Simulation summary

crystal	symmetry	system	method	remark	result
CrRbSe2(11-20) surface	R3m	5.7 Å slab	r2SCAN meta-GGA	doubtful: the cell's symmetry or starting geometry may have kept it from a lower structure	largest single-site spin moment (m_max) 3.334 Bohr magnetons
Y2CrMnO6	P21/c	(010) surface, 11.3 Å film	PET-OMat-S (machine-learned potential)	not the ground state	γ_surf 1.18 J m⁻²